First-principles data

r2SCAN+rVV10 with HSE06 band edges gives interstitial Mo in ZnTe [F-43m] (remark: a lower state may be missing; spin-orbit coupling matters here, and is left out; less sure for a partly filled d or f shell) a transition level above valence band (+2/+1) of 0.71 eV, a transition level below conduction band (+2/+1) of 1.61 eV, a transition level above valence band (+1/0) of 1.31 eV and a transition level below conduction band (+1/0) of 1.02 eV.
PBE0-D3(BJ)//ωB97X-D3(BJ) predicts that the gas-phase DEA reaction SnCl$_2$(OH) + e⁻ → SnCl(OH)⁻ + Cl (remark: not checked against measurements) has a thermochemical threshold energy at 0 K of 0.76 eV.
r2SCAN+rVV10 predicts that a Hf atom (in a molecule with no bond to the surface; bonded to 4 N) of intact adsorbed Hf(NEtMe)4 on amorphous SiO2 with 4.1 Si-CH3 per nm² (coverage 0.69 per nm²) (remark: one small patch, and a learned potential made the glass) has a shortest bond length Hf-N of 2.03 Å, a longest bond length Hf-N of 2.05 Å and a height above the adsorbate-free surface's top heavy atom of 1.9 Å.
ωB97X-D3(BJ) gives gaseous GaMe2(acac)⁻ (doublet, anion of: (acetylacetonato)dimethylgallium) a zero-point energy of 4.940 eV.